DFT results

ordered Cd0.25Hg0.75S (P-43m, No. 215)
functional: AM05
mixing energy relative to CdS and HgS in the F-43m structure: 2.734 meV atom⁻¹

ordered Cd0.5Hg0.5S (P-4m2, No. 115)
functional: DFT (LDA)
remark: doubtful: it includes the strain energy of another functional's geometry
mixing energy relative to CdS and HgS in the F-43m structure: 3.189 meV atom⁻¹